Calculated properties

Q: What does PBEsol on r2SCAN geometries give for Zn_Ta in a-Ta$_{39}$Al$_{14}$N$_{47}$ (mean over sites) (remark: not checked against measurements; a learned potential made the glass; only 2 sites gave a value; sites were chosen for an easy hop of the host's atom)?
A: The binding energy with an adjacent tantalum vacancy, positive when binding is favorable is 0.05 eV, the activation barrier for a jump into an adjacent vacant Ta site is 0.31 eV and the ΔE$_a$ vs Ta self-diffusion, vacancy hop (barrier difference − binding) is -1.73 eV.

Q: What does PBEsol on r2SCAN geometries give for B on Ta's site in amorphous Ru37Ta37N26 (mean over sites) (remark: not checked against measurements; a learned potential made the glass; some hops differ from the host atom's; only 1 site gave a value; sites were chosen for an easy hop of the host's atom)?
A: The binding energy with an adjacent tantalum vacancy, positive when binding is favorable is 0.86 eV and the ΔE$_a$ vs Ta self-diffusion, vacancy hop (barrier difference − binding) is -2.04 eV.